DFT results

At the LAK ΔSCF on r2SCAN geometries level, an N atom (bonded to 6 Ti at 2.08 to 2.11 Å; 3.0 Å from the defect's centre; 2.1 Å into the electrode from the electrode's other outer plane) at O on N's site (4.2 Å into the electrode from the electrode's outer plane) in a stack of HfO2 (amorphous) contacted on both sides by TiN(001) (remark: atoms' shifts narrowly missed their lab check; one small model of the interface; the stack has a lower, rebuilt form) shows a core-level N 1s binding-energy shift (relative to the same atom without the defect) of 0.08 eV.